DFT results

barium copper phosphide BaCu2P4 (#139)
functional: r2SCAN meta-GGA
volume: 18.9 Å³ per atom

rock-salt InAs (Fm-3m), Co substituting for In, 1 in 27
functional: r2SCAN meta-GGA
remark: doubtful
density of states within about 0.4 eV of the Fermi level: 0.453 states/eV per atom